First-principles data

[r2SCAN] titanium(III) nitride (TiN) (Fm-3m, no. 225), freestanding 0.61-nm-thick (111)-oriented thin film, 5 atomic layers, both faces Ti-terminated, 300 K, current along [1-21] (remark: not checked against measurements; magnetic here, unlike the bulk, perhaps spuriously): G_ball/W = 4.98 G₀/nm, ballistic conductance per unit cross-sectional area = 0.632 ×10¹⁵ S/m², specific ballistic conductance (G/A) divided by its bulk value = 0.493, CRTA conductivity divided by the bulk value at identical τ = 0.228, relative contribution of the majority spin channel to the total ballistic conductance = 17 %
[PBEsol on rescaled r2SCAN geometries] Mo3Si (Pm-3n), free-standing 0.78 nm thick (110) film, 9 atomic layers, both faces Si-terminated, 300 K, current along [1-10] (remark: not checked against measurements): width-normalised ballistic conductance for a chemical potential shift of -0.2 eV = 4.78 G₀/nm, width-normalised ballistic conductance for a chemical potential shift of -0.1 eV = 5.75 G₀/nm, width-normalised ballistic conductance for a chemical potential shift of +0.1 eV = 4.78 G₀/nm, width-normalised ballistic conductance for a chemical potential shift of +0.2 eV = 5.13 G₀/nm